DFT results

PBEsol predicts that gold as a solute on the (0001) face of Ru (P6₃/mmc, #194) (unreconstructed vicinal (01-19) surface, close-packed A-type step (square microfacet), alternating A and B steps, average terrace width 10.5 Å, one Au per 8.1 Å of step length, Au adatom at an hcp hollow site on the terrace) (remark: not checked against measurements; on a coarse k-mesh) has an energy above its best site as an adatom on the terrace of 0.01 eV.